First-principles data

SiHCl3* → SiHCl2* + Cl* on Si-precovered Ni/Si-terminated NiSi(111) (2.6 Si/nm²), 1.16 nm² cell / r2SCAN+rVV10//rev-vdW-DF2 (remark: the same calculation in rev-vdW-DF2 missed its lab check on clean surfaces' barriers; the clean surface was searched harder than the layer) / TS energy shift, covered minus clean surface, gas-referenced: 0.58 eV
gaseous ZrCl2(NEtMe), name: dichloro(ethylmethylamido)zirconium / PBE0-D3(BJ)//ωB97X-D3(BJ) (remark: not checked against measurements) / vertical ionization energy: 6.86 eV / adiabatic ionisation potential (AIP) for forming the rearranged cation: 6.54 eV / vertical EA: 0.59 eV / EA_ad: 0.66 eV / vertical detachment energy of the anion: 0.72 eV
amorphous Ga2O3, O atom (of those within 4 Å) whose 1s level changes most at an O vacancy holding one H (charge +1) / HSE06 ΔSCF on r2SCAN geometries (remark: not checked against measurements; a learned potential made the glass; some sites include a lasting rearrangement of the glass) / dispersion (1 s.d.) of oxygen 1s core-level shifts among 12 sites: 0.55 eV
W at the Ru(0001)/N-terminated WC-type TaN(0001) coincidence interface, one solute atom per 1.01 nm², matched at 16:13 surface cells, rotated by 13.9°, TaN strained by 2.2% and 2.2% / DFT (r2SCAN) (remark: not checked against measurements; an idealized interface, with no sites tried inside the TaN; may not be fully relaxed; the fracture surfaces are metastable) / free-surface segregation energy of a solute from a substitutional site in bulk Ru to the Ru fracture surface (negative if bound): -0.43 eV
SiH4 adsorbed on the hydroxylated monoclinic HfO2 (-111) surface (2.3 terminal OH/nm² and 2.3 bridging OH/nm²), coverage 0.76 per nm², intact / HSE06-D3//r2SCAN+rVV10 (remark: not checked against measurements) / adsorption energy (negative if bound): -0.71 eV
breaking of the silicon-silicon bond in Si(SiH3)F2-SiH3 (a molecular model of silicon) by HCl under aqueous conditions, 3 further explicit waters, etchant at 1 mol/L, its parts already together, associative path / DLPNO-CCSD(T)/CBS//B3LYP-D4 plus ωB97M-V/SMD solvation (remark: this method missed its lab check) / G_rel of the reactant complex (RC) at 25 °C, with the infinitely separated reactants set to zero: 16.6 kJ mol⁻¹ / Gibbs energy of the addition intermediate at 25 °C measured from the isolated reactants: 29.0 kJ mol⁻¹ / TS2 free energy relative to the sum of the isolated reactants (Si-Si breaking, transfer of 2 H, T = 25 °C): 124.8 kJ mol⁻¹ / ΔG of the product complex vs. separated reactants (25 °C): -66.9 kJ mol⁻¹
gaseous V(NiPr2)4 / PBE0-D3(BJ) / permanent electric dipole moment: 0.33 D / E(HOMO): -5.48 eV / calculated E_LUMO − E_HOMO: 4.69 eV / vibrational zero-point energy: 2057.7 kJ mol⁻¹ / standard molar entropy at 298 K: 927 J/(mol K) / harmonic frequency of the strongest IR band: 3051 cm-1
Pt(111) whose terrace holds 0.9 Br atoms per nm², etch step *PtBr + *Br → PtBr2(g) (the Pt is an adatom, and takes Br from the terrace), 1.07 nm² cell / r2SCAN+rVV10 (remark: its electronic state is in doubt; the open-shell product is less sure) / zero-point correction to the reaction energy to the separated products: -0.03 eV
gas-phase ligand-exchange reaction MoO2Br2 + SiH(CH3)3 → MoH(O)2Br + SiBr(CH3)3 / ωB97X-D3(BJ) / length of the newly formed Mo–H bond in the first product: 1.70 Å / Mo-H Mayer BO (bond formed, product 1): 0.93 / Hirshfeld charge q(Mo) in the first product: 0.83 e / Si-Br bond length in the second product (bond formed by the reaction): 2.24 Å / Si-Br Mayer BO (bond formed, product 2): 1.06 / Hirshfeld charge at the Si center of the second product: 0.37 e
CH4 on the Si/Ti-terminated C54 TiSi2(131) surface (a < b < c setting) / detailed balance with unit sticking on rev-vdW-DF2 (remark: this method missed its lab check on binding energies) / desorption rate constant at 200 °C, log10(k/s⁻¹): 9.9 / desorption rate constant at 300 °C, log10(k/s⁻¹): 10.6 / desorption rate constant at 400 °C, log10(k/s⁻¹): 11.0
Ru(0001), with a full layer of H in fcc hollows, surface Ru atom (bonded to H and 9 Ru, and to O of the adsorbate; level with the adsorbate-free surface's top heavy atom) beside intact adsorbed O3, coverage 0.99 per nm² / RPBE ΔSCF on r2SCAN+rVV10 geometries (remark: at best metastable, as a reacted form is lower; a bond of the surface opens) / Ru 3d5/2 BE (vs. E_F, one-point calibration to experiment): 280.08 eV / Ru 3d5/2 BE shift from the substrate signal: 0.08 eV
a-SiO2 with OH coverage of 4.1 nm⁻², Si atom (in a molecule with no bond to the surface; bonded to 2 H and 2 N) of intact adsorbed SiH2(NEt2)2, coverage 0.69 per nm² / r2SCAN on r2SCAN+rVV10 geometries (remark: one small patch, and a learned potential made the glass; the surface is metastable, as it has a lower form) / Bader charge on Si in the ground state: 2.86 e / Si Bader charge (core-hole state, incl. hole charge): 2.40 e / Bader electron gain ΔN of the adsorbate in response to core ionization (overestimates the transferred charge): 0.09
amorphous In-Ga-Zn oxide (In:Ga:Zn = 4:2:3), In atom (bonded to 5 O at 2.05 to 2.25 Å) (the lower in coupling of 2 such), defect-free, quenched sample 6 / r2SCAN with semicore states (remark: such values missed their lab check, which had only other elements; a learned potential made the glass) / QCC C_Q for In-115: 158 MHz
the reaction Al(CH3CH(CH2)CH3)2(Cp)* → Al(CH3CH(CH2)CH3)(Cp)* + CH3CH(CH2)CH3* on Al-terminated γ-TiAl(110) / harmonic transition-state theory on RPBE//rev-vdW-DF2 (remark: the saddle has no imaginary mode on a rigid slab) / lg(k_rev/s⁻¹) at 300 °C, site-normalised, unit coverages: 3.5 / log10 of the reaction probability per gas-surface collision at 300 °C: -15.7
anation of [Ga(H2O)6]³⁺ by C3H3N2⁻ in aqueous medium to yield [Ga(C3H4N2)(OH)(H2O)4]²⁺ and H2O, ligand, in any protonation state: pyrazole / ωB97M-V/SMD//B3LYP-D4 with no outer waters (remark: this method missed its lab check; the method's mean absolute error on like measurements is 8.1 log units) / log10 of the association constant at 25 °C: 26.3 / standard reaction Gibbs energy at 25 °C: -149.9 kJ mol⁻¹
YCuAl (space group P-62m), r2SCAN structure / PBEsol + Boltzmann transport with a constant relaxation time (remark: the same calculation in r2SCAN missed its lab check on Hall coefficients for a constant mean free path) / low-field Hall coefficient R_0 for H ∥ a at T = 295 K: 2.19 ×10⁻¹⁰ m³/C / ordinary Hall resistivity per unit field ρ_H/B at 295 K for weak B along c (negative for electron-like conduction): 5.99 ×10⁻¹⁰ m³/C / direction-averaged ordinary low-field Hall coefficient R_H at 295 K (negative for electrons): 3.46 ×10⁻¹⁰ m³/C
Cu4 cluster adsorbed on Si(110) with 1 ML H (H to top Si atom ratio of 1:1), lowest form found, unreacted with the surface / rev-vdW-DF2 (remark: the same calculation in r2SCAN+rVV10 missed its lab check; rests on an intact structure that is metastable against reacting with the surface) / energy gain per atom on clustering of isolated adatoms (positive if clustering is favourable): 0.75 eV / dissociation energy for loss of one atom as an isolated adatom: 1.37 eV / formation energy per atom with respect to bulk metal: 1.50 eV / average binding energy per atom of the supported cluster, free-atom reference (positive = bound): 2.10 eV / reaction energy for dissociation into adsorbed fragments of 2 and 2 atoms: 1.32 eV
amorphous HfO2 on amorphous SiO2, Hf atom (bonded to 7 O at 2.04 to 2.25 Å; 6.1 Å into the amorphous HfO2 from the interface) in a stack / hybrid DFT (HSE06) (remark: one small model of the interface) / q_IAO(Hf) in the ground state: 1.58 e
elementary step *O2 → 2 *O on Ir(111) in the presence of 1.9 adsorbed EtCp per nm², 1.61 nm² cell / harmonic transition-state theory on RPBE//rev-vdW-DF2 / 200 °C forward rate constant, log10(k/s⁻¹): 13.0 / 300 °C forward rate constant, log10(k/s⁻¹): 13.1 / 400 °C forward rate constant, log10(k/s⁻¹): 13.1 / lg(k_rev/s⁻¹) at 300 °C, site-normalised, unit coverages: -1.9
HF + SiH(GeH3)3 reaction yielding SiHF(GeH3)2 + GeH4 in water, undissociated molecules at 1 mol/L in pure water, no explicit solvent / r2SCAN-D4/SMD//B3LYP-D4 (remark: checked against only a few measurements; the continuum hydrates HF too weakly) / Δ_rG(25 °C): -78.5 kJ mol⁻¹
gas-phase dissociative electron attachment e⁻ + nPrNH2 → C2H5 + CH2NH2⁻, parent molecule: propylamine / CCSD(T)//ωB97X-D3(BJ) (remark: not checked against measurements) / thermodynamic threshold (T = 0 K): 3.94 eV
P42/nmc Hf0.5Zr0.5O2 containing 6.25 cation% Gd, 3.12 cation% Ce and compensating vacancies on 1.56% of O sites, stress-free, one quasi-random Zr15Hf14Gd2CeO63 cell / r2SCAN+rVV10 / density (ρ): 8.181 g/cm3 / effective infrared-active mode frequency: 206 cm-1
the gas-phase dissociative ionization e⁻ + SiFCl2Br → SiCl2Br + F⁺ + 2 e⁻ / PBE0-D3(BJ)//ωB97X-D3(BJ) (remark: not checked against measurements) / thermodynamic threshold (T = 0 K): 23.68 eV
W(110) with Ga on 1/4 of the lattice sites of the first layer / r2SCAN+rVV10 (remark: the added element's arrangement is assumed) / d-band center position of W in the first atomic layer, with E_F as zero: 0.07 eV